Calculated properties

Crystal; Symmetry; System; Functional; Calculated Eg [eV]
monoclinic Ti2HfZn3N6; #12; -; HSE06; 1.80
monoclinic CdZnMg4O6; #12; -; HSE06; 3.90
tetragonal ordered Zr2Ge0.5Si0.5; #97; (100) biaxial strain, ε = -1.5%; PBEsol; 0.00
cubic V4SiTe8; #216; -; PBEsol+SOC; 0.00
Hg2Zn3Se4Te; R3m; at 2 GPa; r2SCANh; 0.74
orthorhombic In4AuNiCa2; #38; -; PBEsol+DMFT; 0.00
In3GaP2Sb2; Cm; -; HSE06; 0.32
monoclinic NiZn5O6; #12; -; OFR2; 0.60